Computed values

HfZr6C2N5 in No. 44 by HSE -> mean density of states in a window of roughly ±0.4 eV centred on EF 0.237 states/eV per atom
NbWIr6 in No. 187, substitutional Ti impurity at the W site (Ti_W), substituted fraction x = 1/6 by r2SCAN+rVV10 -> mean density of states in a window of roughly ±0.4 eV centred on EF 0.413 states/eV per atom
CoPtPdCu in P4mm, Fe substituting for Cu, 1 in 8 by GGA-PBEsol -> mean density of states in a window of roughly ±0.4 eV centred on EF 0.884 states/eV per atom, spin polarisation in the vicinity of the Fermi level -52.37 %, net μ_spin per cell 23.7 μB, max. atomic spin moment ms 3.144 μB
GdIr2 in Fd-3m, Zr substituting for Gd, 1 in 8 by GGA-PBEsol -> mean density of states in a window of roughly ±0.4 eV centred on EF 0.778 states/eV per atom, spin polarisation in the vicinity of the Fermi level -2.82 %, net μ_spin per cell 49.19 μB, max. atomic spin moment ms 7.016 μB
TaNbMoRh in F-43m, Au substituting for Rh, 1 in 8 by DFT-LDA -> mean density of states in a window of roughly ±0.4 eV centred on EF 0.915 states/eV per atom
PdPtCuAl in No. 69 by mBEEF -> mean density of states in a window of roughly ±0.4 eV centred on EF 0.242 states/eV per atom, mixing energy relative to Pt2CuAl and Pd2CuAl in the Pmmm structure -11.20 meV/atom
Ti4FeCoIn2 in No. 2 by HSE03 -> mean density of states in a window of roughly ±0.4 eV centred on EF 0.632 states/eV per atom
SrMg4Zn in Pmma, Ag substituting for Mg (next to 6 Mg, 4 Sr and 2 Zn), 1 in 16 by OFR2 -> mean density of states in a window of roughly ±0.4 eV centred on EF 0.490 states/eV per atom
Ca2Pt4AuSn3 in No. 21 by HSE -> mean density of states in a window of roughly ±0.4 eV centred on EF 0.339 states/eV per atom
Mn4As6S3 in No. 160, substitutional Ge impurity at the As site (Ge_As) (site 2 of 4), substituted fraction x = 1/12 by r²SCAN -> mean density of states in a window of roughly ±0.4 eV centred on EF 0.443 states/eV per atom
AlB2-type MnB2 in P6/mmm, Lu substituting for Mn, 1 in 8 by optB86b-vdW -> mean density of states in a window of roughly ±0.4 eV centred on EF 0.352 states/eV per atom, spin polarisation in the vicinity of the Fermi level 2.49 %, net μ_spin per cell 2.701 μB, max. atomic spin moment ms 2.420 μB
Ta15Ru in No. 221, neutral Ta monovacancy (V_Ta) (site 2 of 4), 32-site supercell by GGA-PBEsol -> mean density of states in a window of roughly ±0.4 eV centred on EF 1.106 states/eV per atom
Ta2V2GeSi in P4mm, Nb substituting for Ta (next to 4 Ge and 1 Si), 1 in 8 by GGA-PBEsol -> mean density of states in a window of roughly ±0.4 eV centred on EF 0.562 states/eV per atom
Hf2ZrSnSe8 in No. 10, substitutional S impurity at the Se site (S_Se) (site 2 of 4), substituted fraction x = 1/16 by rVV10 -> mean density of states in a window of roughly ±0.4 eV centred on EF 0.206 states/eV per atom
Ba2Ir3O9 in No. 197, substitutional Fe impurity at the Ir site (Fe_Ir), substituted fraction x = 1/6 by r2SCAN+rVV10 -> mean density of states in a window of roughly ±0.4 eV centred on EF 0.425 states/eV per atom, spin polarisation in the vicinity of the Fermi level 14.36 %, net μ_spin per cell 1.057 μB, max. atomic spin moment ms 2.754 μB
Sc4Rh2AuCu in R-3m, Pd substituting for Cu, 1 in 4 by r2SCAN+rVV10 -> mean density of states in a window of roughly ±0.4 eV centred on EF 0.566 states/eV per atom
NbRhNi4 in F-43m by mBEEF -> mean density of states in a window of roughly ±0.4 eV centred on EF 1.011 states/eV per atom
Ca2MgZn4Al3 in No. 21, substitutional Ge impurity at the Al site (Ge_Al) (5-fold site), substituted fraction x = 1/9 by HSE -> mean density of states in a window of roughly ±0.4 eV centred on EF 0.336 states/eV per atom
Y4SiAs2Se in No. 119, substitutional Sb impurity at the As site (Sb_As) (site 2 of 2), substituted fraction x = 1/8 by GGA-PBEsol -> mean density of states in a window of roughly ±0.4 eV centred on EF 0.199 states/eV per atom
NbW2Mo in No. 216, substitutional Ta impurity at the W site (Ta_W) (next to 4 Mo and 4 W), substituted fraction x = 1/16 by GGA-PBEsol (remark: doubtful) -> mean density of states in a window of roughly ±0.4 eV centred on EF 0.494 states/eV per atom
Ca2Pd3Ag in No. 166, substitutional Y impurity at the Ca site (Y_Ca), 25% Y substitution by HSE -> mean density of states in a window of roughly ±0.4 eV centred on EF 0.305 states/eV per atom
Co3AgCu3 in I4mm by r²SCAN -> mean density of states in a window of roughly ±0.4 eV centred on EF 0.522 states/eV per atom, spin polarisation in the vicinity of the Fermi level -50.47 %, max. atomic spin moment ms 1.949 μB
Si11C in P-4m2, Ge substituting for Si (site 4 of 6), 1 in 44 by r2SCAN+SOC -> mean density of states in a window of roughly ±0.4 eV centred on EF 0.045 states/eV per atom
Ba2AgIn7 in No. 115, neutral In monovacancy (V_In) (site 1 of 5), 30-site supercell by r2SCAN+SOC -> mean density of states in a window of roughly ±0.4 eV centred on EF 0.409 states/eV per atom